Formula, Symmetry, Functional, B0 [GPa]
HfTh₂O₃I₆, Cm, MACE-MPA-0+D3(BJ) (machine-learned potential), 37